| Crystal | Symmetry | Method | Remark | Enthalpy of formation [eV atom⁻¹] |
|---|---|---|---|---|
| tetragonal Co8Ru | I4/mmm | MACE-MPA-0 (machine-learned potential) | - | 0.08 |
| monoclinic BeHgS2 | Cm | HSE | - | -0.65 |
| monoclinic Zn5Ge | C2/m | HSE | - | 0.10 |
| HfTiSnS6 | R3 | HSE06+D3(BJ) | - | -1.29 |
| tetragonal Mg2SrAs2 | I4/mmm | GGA-PBEsol | - | -0.85 |
| TiNi2Al3 | P4/mmm | r²SCAN | - | -0.62 |
| trigonal SnB2O3F2 | P31m | r²SCAN | doubtful: it includes the strain energy of another functional's geometry | -2.52 |
| monoclinic Hg3Cd3Se2Te2S2 | Cm | rev-vdW-DF2 | doubtful: it includes the strain energy of another functional's geometry | -0.33 |
| monoclinic ordered CrSe1.5S0.5 | Cm | DFT-LDA | doubtful: it includes the strain energy of another functional's geometry | -0.54 |
| orthorhombic RuVO4 | Cmmm | revTPSS | doubtful: it includes the strain energy of another functional's geometry | -1.61 |
| orthorhombic SnSiC | Imm2 | rMS-RPBEl | - | 0.62 |
| tetragonal Bi2Ba5OSe | P4/mmm | PBEsol+D3(BJ) | doubtful: it includes the strain energy of another functional's geometry | -1.57 |
| trigonal SnHfSe2Te2 | P-3m1 | r²SCAN | doubtful: it includes the strain energy of another functional's geometry | -0.70 |
| monoclinic In2CaS3O | Cm | HSE | - | -1.29 |
| orthorhombic Ag4Pt3Pd | C222 | GGA-PBEsol | - | 0.04 |
| NaScSeTe | R3m | mBEEF | - | -1.54 |
| cubic Cr3V | Fm-3m | GGA-PBEsol | - | -0.07 |
| monoclinic ordered EuS0.25Te0.75 | C2/m | MACE-MPA-0 (machine-learned potential) | - | -1.79 |
| Sr2TiSnO6 | C2/m | HSE | - | -2.77 |
| rhombohedral ordered Sc0.6In0.2Ga0.2N | R3m | r²SCAN | - | -1.30 |
| ZrCuAg | P4/nmm | HSE | - | -0.04 |
| monoclinic GaAl5Te6 | Cm | DFT-LDA | - | -0.38 |
| tetragonal Ag2BaP2 | I4/mmm | optB88-vdW | - | -0.50 |
| tetragonal MgCaO2 | P4/nmm | MACE-MPA-0 (machine-learned potential) | - | -2.74 |